When monoclinic ordered VSeBr0.75Cl0.25 (No. 8) is calculated with HSE06+D3(BJ), the mean electron effective mass is 1.11 electron masses.

When tetragonal Cs4H3F (No. 139) is calculated with r2SCAN+SOC, the mean electron effective mass is 0.55 electron masses.

When rhombohedral ordered In0.4Al0.6As0.6P0.4 (No. 160) is calculated with DFT (PBEsol), the mean electron effective mass is 0.09 electron masses.

When cubic Cs2SrMnI6 (No. 225) is calculated with r2SCAN meta-GGA (remark: doubtful), the mean electron effective mass is 1.55 electron masses.